Simulation summary

FeNbCl6 (iron niobium chloride) (No. 2)
functional: r2SCAN+U
volume: 23.2 Å³ per atom

Ca-Pd-In compound Ca2Pd2In (No. 127)
functional: r²SCAN
volume: 22.6 Å³ per atom